First-principles data

With r2SCAN+rVV10 with HSE06 band edges, we obtain for a trigonal SnSe₂(0001)/trigonal GaPO₄(0001) heterostructure a VBO (film relative to the substrate) of 1.74 eV and a CBO (film relative to the substrate) of -3.71 eV.

Calculations on Pnma YScO3(100) on Fm-3m KF(100) with r2SCAN+rVV10 with HSE06 band edges yield a VBO (film relative to the substrate) of 3.23 eV and a CBO (film relative to the substrate) of 1.13 eV.